First-principles data

the H3PO4-promoted aqueous-phase hydrolysis of the Si-O linkage in the Si(OSiH3)2(OH)-OSiH3 cluster representing SiO2 (3 further explicit waters, etchant at 1 mol/L, an alternative to the lowest path found, associative path) was studied in PBE0-D3(BJ)/SMD//B3LYP-D4 (remark: this method missed its lab check), where its Gibbs free energy of activation ΔG‡ at 25 °C for the greatest climb from the reactants or any previously reached minimum equals 91.2 kJ/mol.
In-O bond breaking by acid hydrolysis (H3O⁺, aqueous) in the In(OH)F(H2O)-OIn(OH)2(H2O) cluster model of In2O3 (3 further explicit waters, etchant at 1 mol/L, hydrolysis) was studied in ωB97M-V/C-PCM//B3LYP-D4 (remark: this method missed its lab check; the metal has fewer neighbors than in many solids, so may react far more easily than its film; the metal may hold too few waters; ωB97M-V's barriers on metals are below measured ones; forms with a further bridge, which can be much lower, were left out), where its Gibbs free energy of activation ΔG‡ at 25 °C for the greatest climb from the reactants or any previously reached minimum equals 70.9 kJ/mol and its log10 of the Eyring rate constant per bond (s⁻¹) at 25 °C and 1 M etchant equals 0.4.